Calculated properties

| formula | space group | case | functional | remark | result |
|---|---|---|---|---|---|
| single interstitial Zn atom in a-Si4O5N2 | - | charge +1, Fermi level at mid-gap, mean over cells' lowest sites | HSE06 on r2SCAN geometries | not checked against measurements; a learned potential made the glass; charge or spin leaves the guest in some cells | formation energy with μ_Zn set to the energy of an isolated Zn atom 0.04 eV |
| W | Pm-3n | interstitial H, most stable site, H taken from H2 gas | r2SCAN+rVV10 on rescaled r2SCAN geometries | - | heat of solution without zero-point correction 0.50 eV; energy of dissolution (r2SCAN ZPVE included) 0.60 eV |
| ZrN | Fm-3m | interstitial Ag | PBEsol on r2SCAN geometries | not checked against measurements; it pushes an atom of N off its site | solution energy of Ag relative to bulk Ag 10.30 eV |
| an extra Sc atom in hydrogenated amorphous silicon carbonitride (SiCN:H) with 39% H | - | charge +2, Fermi level at mid-gap, mean over cells' lowest sites | DD-PBE0 on r2SCAN geometries | not checked against measurements; the glass is a bond-switching model; the glass settled further in some cells | formation energy with μ_Sc set to the energy of an isolated Sc atom -2.39 eV |